| crystal | symmetry | system | theory | result |
|---|---|---|---|---|
| Ge₂SiN₄ | P2₁/m | +1% uniaxial strain along [001] | PBE | volume per atom 12.0 Å³/atom |
| InGa3Al2As6 | C2 | +1.8% shear strain between [001] and [010] | PET-OMat-S+D3(BJ) (machine-learned potential) | E_strained − E_unstrained 1.159 meV atom⁻¹; τ 0.863 GPa |